a Pca2_1 ZrO2 (101) slab in vacuum (8 cation layers) (c-axis polarization, per 37 Å² cell: 2 extra OH⁻ on the positive side, 2 extra H⁺ on the negative side) was studied in PBEsol on r²SCAN+rVV10 geometries (remark: not checked against measurements; it may have no barrier to the lower form; sensitive to the arrangement of H; only metastable), where its difference in vacuum energy level, positively poled face minus negatively poled face equals 0.15 eV.